DFT results

Crystal, Symmetry, Case, Functional, Remark, Result
HfGeS2, #166, -, r²SCAN, without LO-TO splitting, top zone-centre optical mode 356 cm-1
Ca4ZnAl, #123, -, SCAN, -, electronic density of states near the Fermi level (within about 0.2 eV) 0.750 states/eV per atom
chalcopyrite CuGaSe2, I-42d, -, GGA-PBEsol, -, "lowest zone-centre optic mode frequency (negative when imaginary) 63.30 cm-1; κ_l,avg (300 K) 9.737 W/m·K; lattice contribution to the thermal conductivity normal to the c axis at 300 K 9.516 W/m·K; lattice thermal conductivity parallel to c (300 K) 10.18 W/m·K; mean κ_lat of the monoisotopic crystal at T = 300 K 9.851 W/m·K"
wakefieldite (YVO4), -, -, revTPSS, doubtful: it includes the strain energy of another functional's geometry, formation energy -2.96 eV/atom
Pt3S2O2Te2, #8, -, optPBE-vdW, -, electronic density of states near the Fermi level (within about 0.4 eV) 0.216 states/eV per atom
ordered Si0.5Sn0.5, #186, "biaxially strained by +2% in the (0001) plane, cell otherwise fixed", HSE06, -, computed band gap 0.61 eV
Se2S, #5, -, HSE06+D3, -, computed band gap 2.48 eV
RbIO3, #31, -, r²SCAN, without LO-TO splitting, top zone-centre optical mode 799 cm-1
Mg4Zn2S4TeSe, #8, shear strain of +1.5% between the [001] and [010] directions, LDA, -, computed direct band gap 2.447 eV
RbNaMg2P2, P4mm, -, PET-OMat-S (machine-learned potential), without LO-TO splitting, top zone-centre optical mode 342 cm-1
Y4Zr, #87, -, HISS, -, V/N 31.7 Å³/atom
ordered MgS0.5Se0.5, #122, -, PBEsol+D3(BJ), -, computed band gap 2.81 eV